trigonal CuPd2Pt3 (P-3m1, no. 164), pressure: 3 GPa | vdW-DF-C09 | volume: 14 Å³/atom
tetragonal Al5Co4W (P4/mmm, no. 123) | PET-OMat-S (machine-learned potential) | lowest Γ-point phonon frequency excluding acoustic modes (imaginary reported as negative): 81.32 cm-1